Calculated properties

crystal & symmetry & measured & theory & result \\
\hline
Li4CeO4 & Cmcm & - & r²SCAN shifted to the HSE06 gap & refractive index in the long-wavelength limit 1.91; high-frequency dielectric constant ε$_{∞}$ 3.65; index of refraction n for 589 nm light 1.97; birefringence Δn at long wavelengths 0.082; Δn at 589 nm 0.087; constringence 18 \\
CsK2CeF6 & R3 & - & r²SCAN+U shifted to the HSE06 gap & refractive index in the long-wavelength limit 1.42; high-frequency dielectric constant ε$_{∞}$ 2.01; index of refraction n for 589 nm light 1.43; birefringence Δn at long wavelengths 0.002; Δn at 589 nm 0.002; constringence 80 \\
orthorhombic SnAg$_{2}$TeS$_{2}$ & No. 36 & - & r²SCAN+rVV10 shifted to the HSE06 gap & refractive index in the long-wavelength limit 2.88; high-frequency dielectric constant ε$_{∞}$ 8.30; index of refraction n for 589 nm light 3.26; birefringence Δn at long wavelengths 0.135; Δn at 589 nm 0.093; lowest photon energy with direct absorption coefficient α$_{dir}$ ≥ 1 μm⁻¹ 1.13 eV \\
triclinic GaHgF$_{6}$ & No. 2 & - & r²SCAN shifted to the HSE06 gap & refractive index in the long-wavelength limit 1.90; high-frequency dielectric constant ε$_{∞}$ 3.60; index of refraction n for 589 nm light 2.18; birefringence Δn at long wavelengths 0.526; Δn at 589 nm 1.123; lowest photon energy with direct absorption coefficient α$_{dir}$ ≥ 1 μm⁻¹ 1.90 eV \\
rhombohedral TlSeO$_{4}$ & No. 148 & - & r²SCAN shifted to the HSE06 gap & refractive index in the long-wavelength limit 1.89; high-frequency dielectric constant ε$_{∞}$ 3.55; index of refraction n for 589 nm light 1.93; birefringence Δn at long wavelengths 0.019; Δn at 589 nm 0.025; constringence 26 \\
C12H18F4O6 & P21212 & - & r²SCAN+rVV10 shifted to the HSE06 gap & refractive index in the long-wavelength limit 1.52; high-frequency dielectric constant ε$_{∞}$ 2.31; index of refraction n for 589 nm light 1.53; birefringence Δn at long wavelengths 0.020; Δn at 589 nm 0.021; constringence 74 \\
triclinic C$_{16}$H$_{11}$N$_{2}$OP & No. 2 & - & r²SCAN+rVV10 shifted to the HSE06 gap & refractive index in the long-wavelength limit 1.86; high-frequency dielectric constant ε$_{∞}$ 3.44; index of refraction n for 589 nm light 1.92; birefringence Δn at long wavelengths 0.329; Δn at 589 nm 0.375; constringence 19 \\
monoclinic InRb$_{2}$Br$_{3}$ & No. 15 & - & r²SCAN+rVV10 shifted to the HSE06 gap & refractive index in the long-wavelength limit 1.85; high-frequency dielectric constant ε$_{∞}$ 3.43; index of refraction n for 589 nm light 1.93; birefringence Δn at long wavelengths 0.044; Δn at 589 nm 0.070; constringence 14 \\
monoclinic AlB$_{12}$C$_{2}$ & No. 8 & - & r²SCAN shifted to the HSE06 gap & refractive index in the long-wavelength limit 3.68; high-frequency dielectric constant ε$_{∞}$ 13.5; index of refraction n for 589 nm light 2.46; birefringence Δn at long wavelengths 0.195; Δn at 589 nm 0.707; lowest photon energy with direct absorption coefficient α$_{dir}$ ≥ 1 μm⁻¹ 1.07 eV \\
rhombohedral Y$_{2}$SiBr$_{2}$ & No. 166 & - & r²SCAN+rVV10 shifted to the HSE06 gap & refractive index in the long-wavelength limit 3.52; high-frequency dielectric constant ε$_{∞}$ 12.4; index of refraction n for 589 nm light 2.04; birefringence Δn at long wavelengths 1.197; Δn at 589 nm 1.468; lowest photon energy with direct absorption coefficient α$_{dir}$ ≥ 1 μm⁻¹ 0.88 eV \\
trigonal ZnTe (zinc telluride) & No. 164 & ZnTe (F-43m): refractive index 2.79 (at 1064 nm); ZnTe (zincblende, F-43m): electronic permittivity 7.3 & r²SCAN shifted to the HSE06 gap+SOC & refractive index in the long-wavelength limit 2.75; high-frequency dielectric constant ε$_{∞}$ 7.57; index of refraction n for 589 nm light 3.04; birefringence Δn at long wavelengths 0.098; Δn at 589 nm 0.206; lowest photon energy with direct absorption coefficient α$_{dir}$ ≥ 1 μm⁻¹ 2.39 eV \\
monoclinic Bi$_{2}$SrO$_{4}$ & No. 12 & - & r²SCAN+rVV10 shifted to the HSE06 gap & refractive index in the long-wavelength limit 2.16; high-frequency dielectric constant ε$_{∞}$ 4.65; index of refraction n for 589 nm light 2.24; birefringence Δn at long wavelengths 0.100; Δn at 589 nm 0.124; constringence 18 \\